{"formula": "MnRu2Al3", "sg": "P4/mmm", "xc": "DFT-PBEsol", "density of states within about 0.2 eV of the Fermi level [states/eV per atom]": 0.614, "spin polarisation near the Fermi level [%]": -24.00, "shear modulus (Hill average) [GPa]": 98.06, "Young's modulus (Hill average) [GPa]": 247.8, "elastic constant C11 [GPa]": 270.6, "elastic constant C12 [GPa]": 89.55}
{"formula": "RuAl5 intermetallic", "sg": "P-3m1, #164", "xc": "DFT-r2SCAN", "density of states within about 0.2 eV of the Fermi level [states/eV per atom]": 0.414, "shear modulus (Hill average) [GPa]": 65.51, "Young's modulus (Hill average) [GPa]": 164.8, "elastic constant C11 [GPa]": 210.9, "elastic constant C12 [GPa]": 57.29, "elastic constant C13 [GPa]": 68.71}
{"formula": "Ru3Ga intermetallic", "sg": "Pm-3m, #221", "case": "cell parameters taken from Fe3Ga", "xc": "DFT-PBEsol", "density of states within about 0.2 eV of the Fermi level [states/eV per atom]": 1.123, "mean Fermi velocity [10⁵ m/s]": 3.412, "shear modulus (Hill average) [GPa]": 116.1, "Young's modulus (Hill average) [GPa]": 324.3, "elastic constant C11 [GPa]": 607.7, "elastic constant C12 [GPa]": 478.9}
{"formula": "Ir5Cu", "sg": "P4/mmm", "xc": "PBEsol+SOC", "density of states within about 0.2 eV of the Fermi level [states/eV per atom]": 0.949}
{"formula": "Sr2AuPd3Ga4 intermetallic", "sg": "P-4m2, #115", "xc": "DFT (LDA)", "density of states within about 0.2 eV of the Fermi level [states/eV per atom]": 0.537}
{"formula": "Pb2HgSnTeSe3", "sg": "Pm", "case": "at 6 GPa", "xc": "DFT-PBEsol", "density of states within about 0.2 eV of the Fermi level [states/eV per atom]": 0.198}
{"formula": "Pt5Ni2 intermetallic", "sg": "I4/mmm, #139", "case": "ε = +1.5% along [110], all other strain components zero", "xc": "DFT-r2SCAN", "density of states within about 0.2 eV of the Fermi level [states/eV per atom]": 1.197, "spin polarisation near the Fermi level [%]": -28.95, "largest spin moment on one atom [μB]": 0.839}
{"formula": "Co2Pd3Ni2 intermetallic", "sg": "R3m, #160", "xc": "DFT-r2SCAN", "density of states within about 0.2 eV of the Fermi level [states/eV per atom]": 1.056, "spin polarisation near the Fermi level [%]": -73.69, "largest spin moment on one atom [μB]": 2.150}